Task: estimate the DFT (r2SCAN) result for the 11 O atoms (those within 4 Å of the defect) at an O vacancy holding two H (charge 0; as two H on metals; the missing O was bonded to 2 Ga and 1 Zn; nearest metals Zn at 1.7 Å, Ga at 2.0 Å, Ga at 2.7 Å, Zn at 2.8 Å and Zn at 3.5 Å) in a-InGaZnO4 (low density, 5.24 g/cc) (remark: not checked against measurements; a learned potential made the glass; includes a lasting rearrangement of the glass).
Answer: site-averaged initial-state O 1s CLBE shift relative to the same sites without the defect 0.08 eV

Q: What does r2SCAN+rVV10//rev-vdW-DF2 give for an atomic H overlayer on Ni-terminated δ-Ni2Si(100), with axes b < a < c (periodic surface cell of 1.05 square nanometres) (remark: not checked against measurements; at best metastable in rev-vdW-DF2)?
A: The ΔE_f per adsorbate at 15.3 nm^-2 vs. H2(g), mean is -0.19 eV.

Q: What does DFT (r2SCAN) give for a free-standing 1.7 nm diameter [100] nanowire of W (Im-3m, no. 229) (45 atoms per unit cell) (remark: this method missed its lab check on elements' work functions)?
A: The work function is 4.28 eV.

Task: estimate the HSE06 ΔSCF on r2SCAN geometries result for an O atom (neighbours Ga at 1.86 Å (which has 4 O), Zn at 1.93 Å (4 O), In at 2.03 Å (6 O); 3.53 Å from the defect) at interstitial H (charge -1; as H on metal; nearest metals Zn at 1.7 Å, Ga at 1.7 Å, Zn at 2.8 Å, Zn at 2.9 Å and Ga at 3.1 Å) in amorphous oxide with a metal composition of In:Ga:Zn = 5:1:3 (remark: not checked against measurements; a learned potential made the glass; usually not the lowest form at this charge; includes a lasting rearrangement of the glass; without the cell's charged background, about 0.2 eV higher per unit of positive charge).
Answer: O 1s BE shift vs. mean O BE of the defect-free film -0.68 eV

Q: What does RPBE on rescaled PBEsol geometries give for the A step (close-packed, with a square microfacet) on the (111) surface of Al (Fm-3m, no. 225) (one atomic layer in height, derived from (223) without reconstruction, steps separated by terraces of width 11.5 Å) (remark: such dipoles came out smaller than the few measured ones)?
A: The step dipole moment per repeat unit (positive when it reduces the work function) is -0.073 D.

Task: estimate the transition-state theory on r2SCAN+rVV10 result for the reaction O-[C6H15Si]* + HfCp(NMe2)3 → O-Hf(C5H5)(NMe2)2* + [C6H15Si]NMe2 (HfCp(NMe2)3 = (cyclopentadienyl)tris(dimethylamido)hafnium) at a full inhibitor layer of butyl(dimethylamino)dimethylsilane (bound by SiMe2(nBu)(NMe2) + H* → SiC6H15* + C2H7N; 2.5 per nm²), less one molecule per cell, on amorphous HfO2 with 6.7 OH per nm² (1.19 nm² cell, gas at 10 Pa) (remark: not checked against measurements; from a constrained structure, not a true saddle; one patch of a glass that a learned potential made; the final products' energy is unknown; with estimated vibrations).
Answer: log10 of the site-normalised net rate (s⁻¹) at 150 °C, parallel reactions not considered -38.7, log10 of the site-normalised net rate (s⁻¹) at 250 °C, parallel reactions not considered -32.4 and log10 of the site-normalised net rate (s⁻¹) at 350 °C, parallel reactions not considered -28.2

Task: estimate the HSE06 ΔSCF on r2SCAN+rVV10 geometries result for an F atom (in F4W; bonded to W; one of 3 alike) of reacted WF6 (split into F4W (on Al and O) and 2 × F (on Al)) on clean α-Al2O3(0001) (adsorption density 0.73 nm⁻²) (remark: its lab check passed, but had no case like this; other products may be lower; less sure, as electrons probably drifted into a level that the hole pulls down).
Answer: F 1s core-level binding energy (CLBE, from the surface's pre-adsorption vacuum level, aligned to one measured peak) 690.52 eV

Task: estimate the ωB97X-D3(BJ) result for the abstraction saddle point of the gas-phase reaction AlH(CH3)2 + OH → Al(CH3)2 + H2O (on the doublet potential energy surface).
Answer: interatomic distance R(Al-H) of the cleaving bond 1.85 Å, Al–H Mayer BO (bond being broken) 0.57, forming O–H bond length 1.22 Å and O–H Mayer bond order (forming bond) 0.43

Task: estimate the PBEsol + Boltzmann transport with a constant mean free path result for CuS2 (Pa-3) (r2SCAN structure) (remark: not checked against measurements).
Answer: transverse orbital magnetoresistance Δρ/ρ at Bλ = 100 T nm (averaged over three axes) 0.63 %, transverse orbital magnetoresistance Δρ/ρ at Bλ = 1000 T nm (averaged over three axes) 19 %, orbital Δρ/ρ (B ∥ I, three-axis average, Bℓ = 100 T nm) 0.21 % and orbital Δρ/ρ (B ∥ I, three-axis average, Bℓ = 1000 T nm) 3.1 %

Q: What does LAK on r2SCAN geometries give for an O atom (bonded to 1 In and 2 Ga at 1.79 to 2.12 Å) in amorphous oxide with a metal composition of In:Ga:Zn = 1:3:2 (quenched, defect-free, sample ID 2) (remark: such values missed their lab check; a learned potential made the glass)?
A: The C_Q(¹⁷O) is 4.73 MHz.

Task: estimate the ωB97M-V/SMD//B3LYP-D4 result for the reaction of the OH⁻ anion with Si(OH)3–SnH3 (model compound for SiGeSn) that cleaves the Si–Sn linkage in water (extra explicit waters: 3, etchant: 1 M, mechanism: associative) (remark: this method missed its lab check; the change with temperature is unreliable).
Answer: Gibbs energy of activation at 80 °C taken as the largest increase from the reactants or any preceding minimum 50.7 kJ/mol and log10 of the reaction rate per bond in 1/s from the Eyring equation at 80 °C with 1 M etchant 5.4

Task: estimate the hybrid DFT (HSE06) result for near-interfacial V_O in an amorphous HfO2/InGa3Zn2O8 bilayer, both layers amorphous (at a depth of 0.2 Å in amorphous HfO2 from interface 1, with 2 Hf and 1 In nearest neighbors, E_F = E_VBM of a-InGa3Zn2O8, relative to molecular O2) (remark: one site in one model; not checked against measurements).
Answer: E_f (q = 0) 4.01 eV

Task: estimate the RPBE result for a 4-atom ruthenium nucleus on the clean RuO2(110) surface (lowest-lying isomer found, unreacted with the support) (remark: the same calculation in r2SCAN+rVV10 missed its lab check; the slab's magnetism may be an artefact).
Answer: binding energy per atom relative to isolated adatoms (positive = bound) 1.29 eV, energy per atom relative to the bulk metal 1.67 eV and E_bind per atom, free-atom reference (positive = stable) 4.31 eV

Q: What does LAK give for SnP3 (R-3m, no. 166) (r2SCAN-optimized geometry)?
A: The v_F (Fermi-surface average) is 7.78 ×10⁵ m/s.

Q: What does RPBE//rev-vdW-DF2 give for H loss from cyclo[C(CH2CH3)CH2CH2CH2CH2]* to the surface, giving cyclo[C(CH2CH3)CH2CH2CH2CH]* + H*, on Rh(111) (remark: not checked against measurements)?
A: The ΔE of reaction with adsorbates at infinite separation is -0.24 eV.

Q: What does DFT (r2SCAN) give for an O atom (neighbours Ga at 1.82 Å (which has 3 O), Ga at 1.86 Å (4 O), Zn at 2.00 Å (4 O); 2.88 Å from the defect) at an O vacancy holding one H (charge 0; as H on metal; the missing O was bonded to 1 Ga and 2 Zn; nearest metals Zn at 1.5 Å, Zn at 2.1 Å, Ga at 2.7 Å, Ga at 3.0 Å and Ga at 3.4 Å) in a-GaZnO (Ga:Zn = 1:1) (remark: a learned potential made the glass; this form is never the stable one in HSE06)?
A: The local s spin magnetization inside the PAW sphere is 0.006 electrons and the p-projected spin density integrated over the atomic PAW sphere is 0.081 electrons.